{"formula": "monoclinic AgHg2GaSe3S", "sg": "Cm", "xc": "r²SCAN", "density [g/cm³]": 6.707, "mean distance to the nearest neighbour [Å]": 2.447, "lattice constant a [Å]": 8.527, "lattice constant b [Å]": 8.523, "lattice constant c [Å]": 7.137, "β of the conventional cell [°]": 126.0}
{"formula": "Sc2Ir", "sg": "I4/mmm", "xc": "r²SCAN", "density [g/cm³]": 7.765, "mean distance to the nearest neighbour [Å]": 2.766, "lattice constant a [Å]": 3.120, "lattice constant c [Å]": 12.39, "mean distance from the Sc site to its 14 nearest neighbours [Å]": 3.267}
{"formula": "Hg3SbAs2P3", "sg": "Cm", "xc": "rVV10", "density [g/cm³]": 6.529, "mean distance to the nearest neighbour [Å]": 2.784, "lattice constant a [Å]": 6.199, "lattice constant b [Å]": 10.74, "lattice constant c [Å]": 7.670, "β of the conventional cell [°]": 105.7}
{"formula": "hexagonal Lu2CN2O2", "sg": "P6_3/mmc", "xc": "r²SCAN", "density [g/cm³]": 7.649, "mean distance to the nearest neighbour [Å]": 1.765, "lattice constant a [Å]": 3.613, "lattice constant c [Å]": 16.20, "mean distance from the Lu site to its 7 nearest neighbours [Å]": 2.329}
{"formula": "orthorhombic Ti2Pb", "sg": "Cmcm", "xc": "r²SCAN", "density [g/cm³]": 8.840, "mean distance to the nearest neighbour [Å]": 2.798, "mean distance from Pb to its 11 nearest neighbours [Å]": 2.975}
{"formula": "CsCl-type RhIn", "sg": "Pm-3m", "case": "-1.6% biaxial strain in the (110) plane", "xc": "r²SCAN", "density [g/cm³]": 11.17, "mean distance to the nearest neighbour [Å]": 2.730, "shortest distance from Rh to its first shell of neighbours [Å]": 2.730, "longest distance from Rh to its first shell of neighbours [Å]": 2.790, "strain normal to the (110) plane [%]": 1.594}
{"formula": "tetragonal BaRuRhP2", "sg": "I-4m2", "xc": "r²SCAN", "density [g/cm³]": 6.716, "mean distance to the nearest neighbour [Å]": 2.544, "lattice constant a [Å]": 3.978, "lattice constant c [Å]": 12.60, "mean distance from the Ba site to its 16 nearest neighbours [Å]": 3.573}
{"formula": "orthorhombic Ag2CdSnS2Se2", "sg": "Fmm2", "xc": "r²SCAN", "density [g/cm³]": 5.294, "mean distance to the nearest neighbour [Å]": 2.506, "lattice constant a [Å]": 8.201, "lattice constant b [Å]": 8.413, "lattice constant c [Å]": 12.16, "mean distance from the Sn site to its 4 nearest neighbours [Å]": 2.493}
{"formula": "orthorhombic ScMoN3", "sg": "Pmc2_1", "xc": "HSE06", "density [g/cm³]": 5.154, "mean distance to the nearest neighbour [Å]": 1.883, "lattice constant a [Å]": 3.429, "lattice constant b [Å]": 5.747, "lattice constant c [Å]": 5.981, "mean distance from the Sc site to its 8 nearest neighbours [Å]": 2.384}
{"formula": "rhombohedral zinc germanium arsenide", "sg": "R3m", "xc": "r²SCAN", "density [g/cm³]": 5.250, "mean distance to the nearest neighbour [Å]": 2.421, "lattice constant a [Å]": 4.019, "lattice constant c [Å]": 19.52, "shortest distance from Zn to another atom [Å]": 2.388, "experiment": "ZnGeAs2 (chalcopyrite, I-42d): density 5.32 g/cm³"}
{"formula": "L12 Pt3Ag", "sg": "Pm-3m", "case": "+2% uniaxial strain along [110]", "xc": "r²SCAN", "density [g/cm³]": 18.32, "mean distance to the nearest neighbour [Å]": 2.801, "shortest distance from Ag to its first shell of neighbours [Å]": 2.801, "longest distance from Ag to its first shell of neighbours [Å]": 2.862, "mean transverse strain [%]": -0.746}
{"formula": "scheelite-type hafnium orthosilicate", "sg": "I4_1/a", "xc": "r²SCAN", "density [g/cm³]": 7.712, "mean distance to the nearest neighbour [Å]": 1.730, "lattice constant a [Å]": 4.720, "mean distance from the Hf site to its 8 nearest neighbours [Å]": 2.194, "experiment": "density 7.76 g/cm³ (scheelite type), a = 4.719, c = 10.433 Å (scheelite type)"}